DFT results

* CdIn4P4Se (No. 160): DFT-PBEsol (remark: without LO-TO splitting) highest Γ-point phonon frequency 323 cm⁻¹
* Mg6S5Se (No. 12): BEEF-vdW calculated maximum gap around the Fermi energy 2.689 eV, calculated electronic gap between occupied and empty levels 2.689 eV
* Nb2V2C3 (001) surface (No. 12), slab thickness = 14.9 Å: vdW-DF2 (remark: doubtful: it includes the strain energy of another functional's geometry) specific surface energy 1.92 J/m^2
* Cd6S2Se3Te (10-10) surface (No. 157), slab thickness = 19.3 Å: HSE12s calculated band gap 2.12 eV
* Pt4Ni4Ge5Si3 (No. 8), Co(Ni) (next to 3 Ge and 3 Si), 1/8 substitution: DFT-HSE06 (remark: doubtful: it includes the strain energy of another functional's geometry) substitutional energy 0.43 eV
* InAl2Sb3 (Cc), (010) surface, 20.0 Å film: DFT-PBEsol VBM depth below vacuum 4.73 eV
* Pd2SnSe3 (P-3): DFT (LDA) D(E) averaged from about 0.4 eV below to about 0.4 eV above E_F 0.497 states/eV per atom
* CoPt2O6 (11-20) surface (No. 162), slab thickness = 10.2 Å: DFT-r2SCAN net magnetization 0.45 μB per atom
* La14InSn (No. 123): r2SCAN+SOC D(E) averaged from about 0.4 eV below to about 0.4 eV above E_F 1.285 states/eV per atom
* Cd4SSe2Te (Amm2), neutral Te interstitial, 32-atom cell, from the pure elements: MACE-MPA-0 (machine-learned potential) (remark: doubtful) E_f 1.55 eV
* Au2CdO4 (I41/a): WC calculated band gap 1.41 eV
* IrNi5Zn6 (010) surface (No. 65), slab thickness = 12.2 Å: DFT-r2SCAN specific surface energy 1.78 J/m^2
* V3W5 (110) surface (No. 123), slab thickness = 6.5 Å: DFT-HSE06 calculated band gap 0.00 eV
* Sr2Cu4ZnSi3 (No. 21), As(Si) (4-fold site), 1/9 substitution: PET-OMat-S (machine-learned potential) substitutional energy -0.61 eV
* ZrRhZnIn (110) surface (No. 216), slab thickness = 4.6 Å: r2SCAN+SOC D(E) averaged from about 0.2 eV below to about 0.2 eV above E_F 0.842 states/eV per atom
* Ga2GeS (110) surface (No. 122), slab thickness = 7.9 Å: DFT-PBEsol VBM depth below vacuum 4.91 eV
* Pt2Sn (I4/mmm), Ni substituting for Pt, 1 in 16: DFT-PBEsol D(E) averaged from about 0.4 eV below to about 0.4 eV above E_F 0.388 states/eV per atom
* BaLaTe2 (No. 160), Sr(Ba), 1/7 substitution: DFT (LDA) (remark: doubtful: it includes the strain energy of another functional's geometry) substitutional energy 0.22 eV
* bismuth triselenide (100) surface (No. 11), slab thickness = 14.4 Å: DFT-r2SCAN VBM depth below vacuum 5.78 eV
* TaRh2Ga (P4/mmm), (110) surface, 8.1 Å film: r2SCAN+SOC D(E) averaged from about 0.2 eV below to about 0.2 eV above E_F 0.699 states/eV per atom
* Nb5MoC6 (No. 189): SevenNet-l3i5 (machine-learned potential) polycrystalline transverse sound velocity 4.285 km/s, θ_D from the mean sound velocity 626.4 K
* Rh6SnSb (Fm-3m): r2SCAN+SOC D(E) averaged from about 0.4 eV below to about 0.4 eV above E_F 0.900 states/eV per atom
* Ti3SiO8 (No. 6), V(Ti)⁰ (site 1 of 3), 24 atoms per supercell: DFT-HSE06 calculated electronic gap between occupied and empty levels 1.063 eV, cell spin magnetic moment 2 Bohr magnetons, maximum atom-resolved spin moment 0.759 Bohr magnetons
* Mg2CdZn2O5 (No. 5), V(Mg)⁰, vs. pure elements, 30 atoms/cell: DFT-PBEsol E_f 8.28 eV